[r2SCAN+D3(BJ)] Cs3Rb5Te4 (Pm) (remark: doubtful: it includes the strain energy of another functional's geometry): excess enthalpy over a mechanical mixture of Pnma Cs2Te and Pnma Rb2Te = 13.76 meV per atom